First-principles data

SiMe3(OH) adsorbed on bare Co(0001), molecular adsorption, coverage 1.19 nm⁻² by rev-vdW-DF2 => length of the shortest adsorbate-to-surface O-Co bond 2.13 Å